Crystal, Case, Theory, Remark, Second-order elastic constant C44 [GPa], Second-order elastic constant C55 [GPa], Second-order elastic constant C66 [GPa]
"Sc,Nb-codoped polar orthorhombic ZrO2 (Pca2₁) with 3.12% Sc and 3.12% Nb on the cation sites", "no applied stress, random alloy modelled by one Zr30ScNbO64 SQS, single-domain, axis convention: 1 the longest axis, 3 parallel to P on the fluorite-referenced branch", r²SCAN+rVV10, not checked against measurements, 87, 89, 125
polar orthorhombic (Pca21) ZrO2 with Sc on 6.25% of the cation sites and compensating vacancies on 1.56% of the O sites, "(111) film at -2% biaxial strain, one quasi-random Zr30Sc2O63 cell, single domain, axis 1 the long one and 3 along the polarization as counted from fluorite", r²SCAN+rVV10, not checked against measurements, 84, 90, 123